DFT results

* monoclinic NaVOF4 [P21/c, no. 14]: DFT-HSE06 calculated least direct gap 5.40 eV, calculated band gap with spin-orbit coupling 5.37 eV
* monoclinic Tl4BiF7 [C2/m, no. 12]: DFT-HSE06 calculated least direct gap 3.97 eV, calculated band gap with spin-orbit coupling 3.56 eV, calculated least direct gap with spin-orbit coupling 3.68 eV
* tetragonal Ce2PaO4Se [P4/mmm, no. 123]: DFT-HSE06 calculated least direct gap 0.76 eV
* monoclinic Sr6Pd5O15 [C2, no. 5]: DFT-r2SCAN calculated least direct gap 1.26 eV
* Ag3NbCl8 [C222]: DFT-HSE06 calculated least direct gap 1.95 eV, calculated band gap with spin-orbit coupling 1.92 eV
* cubic IrSbTe [P213, no. 198]: DFT-HSE06 calculated least direct gap 1.61 eV, calculated band gap with spin-orbit coupling 1.22 eV, calculated least direct gap with spin-orbit coupling 1.55 eV
* ZnAu2(CN)8·8H2O [P-1]: DFT-HSE06 calculated least direct gap 5.56 eV, calculated band gap with spin-orbit coupling 5.56 eV, calculated least direct gap with spin-orbit coupling 5.57 eV
* orthorhombic BaNb2O4 [Pbcm, no. 57]: GW (G0W0 from r²SCAN) calculated least direct gap 1.46 eV, quasiparticle weight at valence top 0.75, quasiparticle weight at conduction bottom 0.79, calculated band gap with spin-orbit coupling 1.38 eV, calculated least direct gap with spin-orbit coupling 1.46 eV
* tetragonal Rb4SiSe4 [P42/nmc, no. 137]: DFT-HSE06 calculated least direct gap 3.17 eV, calculated band gap with spin-orbit coupling 3.11 eV
* Sr2FeOsO6 [Fm-3m]: DFT-HSE06 calculated least direct gap 2.15 eV
* triclinic ZnCrP2O7 [P-1, no. 2]: DFT-HSE06 calculated least direct gap 4.28 eV
* hexagonal TiTa3S6 [P6322, no. 182]: DFT-HSE06 calculated least direct gap 0.48 eV